GGA-PBEsol predicts that C on S's site in 2H-WS2 in P63/mmc (2H polytype, at the measured lattice, charge -1, C3v symmetry) has a mean separation of the defect's carbon atom from 3 neighbouring tungsten atoms of 2.040 Å.